Calculated properties

At the r²SCAN level, a neutral O vacancy in Ti3SnO8 (Cmmm) shows a change in total supercell magnetisation on introducing a vacancy of 0.00 Bohr magnetons.
According to r²SCAN, the (041) facet of orthorhombic Sr-Ni-Al compound SrNiAl₄ (No. 63) (spin-restricted) has a γ_surf of 0.99 J/m².
At the QSGW with the vertex level, bixbyite In₂O₃ shows a QP energy gap at the vertex-corrected QSGW level of 3.89 eV and a lowest direct QP bandgap (QSGW incl. vertex correction) of 3.89 eV. In the lab, it shows a band gap of 2.8 eV (cubic) and an optical gap of 3.71 eV (bixbyite).
At the PET-OMat, by classical dynamics level, ZnRuO4 (P2/c) (temperature: 1200) shows an average linear CTE (300–1200 K, MD with a universal MLIP) of 19.0 10⁻⁶/K.
At the the study of adsorption in HSE06+D4 (starting from r2SCAN's structures) level, the (001) facet of tetragonal KLaTiO₄ (potassium lanthanum titanium oxide) (No. 129) shows an energy of adsorption of OH from the D4-corrected HSE06 hybrid functional of 2.438 eV.
According to r²SCAN, rhombohedral Ca₇Ce₈Re₈AuH₄₈ (No. 160) (remark: the magnetic order is undecided) has a net spin moment of 0.07 μB/atom.
At the r²SCAN level, MgSb4Se7 (P-3m1) shows an ε_elec from r2SCAN of 17.13.
At the r²SCAN level, monoclinic Sc-Ru-Ga compound ScRuGa₂ (No. 11) shows an E_surf for the lowest-energy termination of the most easily formed face of 1.20 J/m² and a work function ϕ of the energetically favoured termination of the easiest-to-form crystal face of 3.56 eV.
At the r2SCAN+rVV10 level, cubic Cu-Hf-Ga compound Cu₂HfGa (No. 225) shows a volume per atom of 14.3 Å^3/atom.
At the r²SCAN level, monoclinic CaNi₃Sb₂ (calcium nickel antimonide) (No. 12) shows a volume per atom of 17.7 Å^3/atom.
According to DD-r2SCANH with spin-orbit coupling, MgSnP2 (I-42d) has a calculated band gap of 2.40 eV.
At the GGA-PBEsol level, the (210) facet of tetragonal Ti₅Si₄ (titanium silicide) (No. 92) shows a γ_surf of 2.27 J/m².